Ti4Si2SnPb (space group P2/m) / GGA-PBEsol / Debye temperature ΘD from the average sound velocity: 296.4 K
RhLiNa2H6 (space group P-3m1) / DFT-LDA / Debye temperature ΘD from the average sound velocity: 367.3 K
ScSi2 (space group Cmcm) / r²SCAN / Debye temperature ΘD from the average sound velocity: 607.4 K
YGeSi (space group Cmcm) / GGA-PBEsol / Debye temperature ΘD from the average sound velocity: 388.2 K